Calculated properties

formula  symmetry  system  functional  remark  result
orthorhombic ruthenium silicide (Ru2Si)  Pnma  complex of one Si atom on an Ru site and one Ru vacancy  r2SCAN + transition-state theory with r2SCAN vibrations  this method missed its lab check on diffusion in compounds; a lower path may exist  log10 of the defect diffusion coefficient along the b axis in cm²/s at 300 °C -14.6
YSi  Cmcm  Y vacancy  PBEsol + transition-state theory with r2SCAN vibrations  the same calculation in r2SCAN missed its lab check on diffusion in compounds  log₁₀ of the defect's own diffusivity parallel to c (cm²/s, not multiplied by defect concentration) at 300 °C -20.4
vacant Al site on the Al-terminated (11-1) facet of CuAl in the C2/m structure  -  outermost atoms shifted to the lowest minimum found at (1×1) periodicity, cell choice β = 125°  r2SCAN + transition-state theory with r2SCAN vibrations  this method missed its lab check on pure metals' adatoms; its lowest form is Al vacancy plus Al on Cu's site plus Cu on Al's site; another, rearranged cut of this plane is lower; this form of the face wouldn't be stable in equilibrium; the path runs obliquely to this direction  base-10 logarithm of the defect diffusion coefficient (cm²/s) across [1-10] at 300 °C -15.0; log₁₀ δD (surface mass transport, cm³/s, 100 °C, across [1-10], stoichiometric) -35.9; log₁₀ δD (surface mass transport, cm³/s, 300 °C, across [1-10], stoichiometric) -26.1; log₁₀ δD (surface mass transport, cm³/s, 400 °C, across [1-10], stoichiometric) -23.4
orthorhombic titanium silicide (TiSi)  Pnma  Si self-interstitial (Si_i)  PBEsol + transition-state theory with r2SCAN vibrations  the same calculation in r2SCAN missed its lab check on diffusion in compounds  log10 of the defect diffusion coefficient along the a axis in cm²/s at 300 °C -7.9